Calculated properties

Crystal  Case  Functional  Remark  Short lattice constant of the pseudocubic cell [Å]  Intermediate-length cell edge in the pseudocubic setting [Å]  Largest pseudocubic lattice parameter [Å]
Ni-doped antipolar orthorhombic Pbca Hf₀.₅Zr₀.₅O₂ with 6.25% Ni on the cation sites and 3.12% charge-compensating O vacancies on the O sites  fully relaxed, single Hf₁₅Zr₁₅Ni₂O₆₂ SQS  DFT (r2SCAN)  not checked against measurements  5.018  5.095  5.229
Al/W co-doped tetragonal Hf₀.₅Zr₀.₅O₂ (P42/nmc) with 6.25% Al and 3.12% W on the cation sites  fully relaxed, single Zr₁₅Hf₁₄Al₂WO₆₄ SQS  DFT-LDA  not checked against measurements; the tetragonal cell is distorted, and is tetragonal only on average  5.005  5.010  5.149
lutetium-doped o-Hf₀.₅Zr₀.₅O₂ (Pbcn), dopant content 6.25% of cation sites, compensating oxygen-vacancy content 1.56% of oxygen sites  fully relaxed, single Hf₁₅Zr₁₅Lu₂O₆₃ SQS  r2SCAN+rVV10  not checked against measurements  4.996  5.203  5.637
Y-V co-doped m-ZrO₂ (P21/c), 9.38 cat% Y and 9.38 cat% V  fully relaxed, single Zr₂₆Y₃V₃O₆₄ SQS  DFT-LDA  not checked against measurements  5.078  5.147  5.288
Ca-substituted polar orthorhombic Hf₀.₅Zr₀.₅O₂ with Ca on 3.12% of cation sites and 1.56% of the O sites vacant to compensate it  epitaxially strained to the (111) plane of the polar phase at +2% biaxial strain, in its own lowest-energy orientation, single Zr₁₆Hf₁₅CaO₆₃ SQS  DFT (PBEsol)  not checked against measurements  5.083  5.106  5.287
Nd-doped antipolar orthorhombic Pbca HfO₂ with 6.25% Nd on the cation sites and 1.56% charge-compensating O vacancies on the O sites  fully relaxed, single Hf₃₀Nd₂O₆₃ SQS  DFT (r2SCAN)  not checked against measurements  5.051  5.100  5.255
t-phase (P42/nmc) ZrO₂ with Si dopants on 3.12% of cation sites and non-charge-compensating vacancies on 1.56% of O sites  fully relaxed, single Zr₃₁SiO₆₃ SQS  DFT (r2SCAN)  not checked against measurements  5.082  5.083  5.206
O-deficient, Er-doped monoclinic ZrO₂ (P21/c), 18.8% of cation sites holding Er and 4.69% of O sites empty for charge neutrality  fully relaxed, single Zr₂₆Er₆O₆₁ SQS  hybrid DFT (HSE06)  not checked against measurements  5.213  5.225  5.353
antipolar Pbca phase of ZrO₂ with 6.25% of the cations replaced by Al, another 3.12% by Ce and 1.56% of the O atoms removed for charge compensation  fully relaxed, single Zr₂₉Al₂CeO₆₃ SQS  r2SCAN+rVV10  not checked against measurements  5.038  5.085  5.234
O-deficient, Zn-doped monoclinic Hf₀.₅Zr₀.₅O₂ (P21/c), 9.38% of cation sites holding Zn and 4.69% of O sites empty for charge neutrality  fully relaxed, single Zr₁₅Hf₁₄Zn₃O₆₁ SQS  DFT (PBEsol)  not checked against measurements  5.134  5.153  5.292
monoclinic (P21/c) ZrO2 with Al on 3.12% of the cation sites, Ga on 3.12% of the cation sites and compensating vacancies on 1.56% of the O sites  stress-free, one quasi-random Zr30AlGaO63 cell  DFT-LDA  not checked against measurements  5.084  5.139  5.249
tetragonal (P42/nmc) Hf0.5Zr0.5O2 with Si on 3.12% of the cation sites and uncompensated vacancies on 3.12% of the O sites  stress-free, one quasi-random Zr16Hf15SiO62 cell  hybrid DFT (HSE06)  not checked against measurements; the tetragonal cell is distorted, and is tetragonal only on average  5.059  5.067  5.204
Ca-doped, O-deficient tetragonal ZrO₂ (P42/nmc) with Ca on 3.12% of cation sites and compensating vacancies on 1.56% of O sites  epitaxially strained to the (111) plane of the polar phase at -2% biaxial strain, in its own lowest-energy orientation, single Zr₃₁CaO₆₃ SQS  DFT (r2SCAN)  not checked against measurements  5.096  5.097  5.230
t-phase (P42/nmc) Hf₀.₅Zr₀.₅O₂ with La and Ga dopants on 3.12% and 3.12% of the cation sites and compensating vacancies on 1.56% of the O sublattice  fully relaxed, single Hf₁₅Zr₁₅LaGaO₆₃ SQS  DFT (PBEsol)  not checked against measurements  5.074  5.083  5.174
antipolar orthorhombic Pbca HfO₂ with an uncompensated oxygen-vacancy concentration of 1.56% of O sites  epitaxially constrained to the polar phase's 0% biaxially strained (111) plane, in its own most stable orientation, Hf₃₂O₆₃ cell  DFT (PBEsol)  not checked against measurements  5.000  5.036  5.221
tetragonal (P42/nmc) ZrO2 with Sc on 6.25% of the cation sites and compensating vacancies on 1.56% of the O sites  clamped to the polar phase's (111) plane at +2% biaxial strain, in its own lowest orientation, one quasi-random Zr30Sc2O63 cell  r2SCAN+rVV10  not checked against measurements; the tetragonal cell is distorted, and is tetragonal only on average  5.107  5.125  5.230
tetragonal P42/nmc HfO₂ with Sn substituting 6.25% of the cations  fully relaxed, single Hf₃₀Sn₂O₆₄ SQS  DFT-LDA  not checked against measurements  5.006  5.009  5.115
Pb-doped, O-deficient tetragonal Hf₀.₅Zr₀.₅O₂ (P42/nmc) with Pb on 3.12% of cation sites and compensating vacancies on 1.56% of O sites  fully relaxed, single Zr₁₆Hf₁₅PbO₆₃ SQS  DFT-LDA  not checked against measurements  5.030  5.032  5.119
P42/nmc-phase ZrO₂ with 3.12% O-site vacancies left uncompensated  epitaxially constrained to the polar phase's 0% biaxially strained (111) plane, in its own most stable orientation, Zr₃₂O₆₂ cell  DFT (PBEsol)  not checked against measurements  5.063  5.064  5.181
polar orthorhombic (Pca21) HfO2 with Ca on 3.12% of the cation sites and compensating vacancies on 1.56% of the O sites  clamped to the polar phase's (001) plane at +1% biaxial strain, in its own lowest orientation, one quasi-random Hf31CaO63 cell  DFT (PBEsol)  not checked against measurements  4.999  5.071  5.285
In-doped, O-deficient tetragonal HfO₂ (P42/nmc) with In on 6.25% of cation sites and compensating vacancies on 1.56% of O sites  epitaxially strained to the (001) plane of the polar phase at 0% biaxial strain, in its own lowest-energy orientation, single Hf₃₀In₂O₆₃ SQS  r2SCAN+rVV10  not checked against measurements; the tetragonal cell is distorted, and is tetragonal only on average  5.028  5.077  5.232
O-deficient, La-doped monoclinic ZrO₂ (P21/c), 6.25% of cation sites holding La and 1.56% of O sites empty for charge neutrality  epitaxially strained to the (001) plane of the polar phase at +1% biaxial strain, in its own lowest-energy orientation, single Zr₃₀La₂O₆₃ SQS  DFT-LDA  not checked against measurements  5.092  5.210  5.291
La-Ta co-doped m-Hf₀.₅Zr₀.₅O₂ (P21/c), 6.25 cat% La and 6.25 cat% Ta  fully relaxed, single Hf₁₄Zr₁₄La₂Ta₂O₆₄ SQS  DFT (r2SCAN)  not checked against measurements  5.171  5.223  5.354
Lu/Ta co-doped tetragonal Hf₀.₅Zr₀.₅O₂ (P42/nmc) with 12.5% Lu and 12.5% Ta on the cation sites  fully relaxed, single Hf₁₂Zr₁₂Lu₄Ta₄O₆₄ SQS  DFT-LDA  not checked against measurements  5.033  5.046  5.104